Computed values

When the etch step (*Ge)2(*GeH)Ge• + CH3F(g) → (*Ge)2(*GeH)GeF + CH3(g) (the dangling bond taking F from CH3F) on dimerized Ge(100)-(2×1) with one terminal Ge-H bond per dimer atom (1.28 nm² slab model) is calculated with HSE06-D3(BJ)//r2SCAN+rVV10 (remark: its k-points omit Γ, so the gap may be too wide), the theoretical thin-slab bandgap (before the etch step, surface states included) is 1.09 eV, the slab valence band maximum (VBM) including surface states, relative to vacuum, before reaction is -5.11 eV, the lowest unoccupied level of the slab relative to the vacuum level before reaction is -4.02 eV, the theoretical E$_{g}$ of the thin slab at the TS, surface states included is 0.91 eV, the theoretical electronic band gap of the thin slab model at the end of the step, including surface states, with any evolved gas removed is 1.75 eV and the E$_{HOMO}$ − E$_{vac}$ of the slab (after the step, any gaseous product desorbed) is -5.42 eV.
We ran r2SCAN+rVV10 on the reaction O-H* + PCl3 → O-PCl2* + HCl (first ligand exchange) on hydroxylated monoclinic HfO2(-111), with 2.3 terminal OH and 2.3 bridging OH per nm² (1.31 nm² cell) and found that its theoretical electronic gap of the thin slab model with its surface states prior to the reaction step is 4.84 eV and its theoretical gap between the highest occupied and lowest unoccupied levels of the reacted thin slab (surface states included, any gaseous product removed) is 4.47 eV.
When the etch step (*O)Si(OH)3 + H2O(g) → *OH + Si(OH)4(g) (H2O breaking the last Si-O back bond; once the site has reacted with 2 H2O) on NH$_{2}$/OH/NH-terminated a-Si$_{2}$N$_{2}$O (1.7, 3.4 and 3.4 groups/nm², respectively) (scission of the 1.68 Å bond at the Si with starting Si-O bonds of 1.62, 1.63, 1.63 and 1.68 Å, in-plane cell area 1.18 nm²) is calculated with HSE06-D3(BJ)//r2SCAN+rVV10 (remark: its edge-sharing tetrahedra may be unusually reactive; one patch of a glass that a learned potential made; one site of one small amorphous model; the product has a lower form; the surface is metastable, as it has a lower form), the theoretical electronic band gap of the thin slab model at the end of the step, including surface states, with any evolved gas removed is 4.97 eV, the E$_{HOMO}$ − E$_{vac}$ of the slab (after the step, any gaseous product desorbed) is -5.82 eV and the position of the slab's lowest empty electronic level after the step and loss of any gaseous product (vacuum level set to zero) is -0.85 eV.
When a neutral Al atom on Si's site in 2×1-reconstructed silicon (001) surface passivated with hydrogen (lateral cell size 2.36 nm²) is calculated with HSE06-D3(BJ)//r2SCAN+rVV10 (remark: its k-points omit Γ, so the gap may be too wide), the theoretical gap of the thin slab with its surface states (with Al in the top atomic layer, without that site's H) is 1.74 eV, the highest occupied level of the slab (with Al in the top atomic layer, without that site's H, relative to vacuum) is -5.15 eV and the lowest unoccupied level of the slab (with Al in the top atomic layer, without that site's H, relative to vacuum) is -3.41 eV.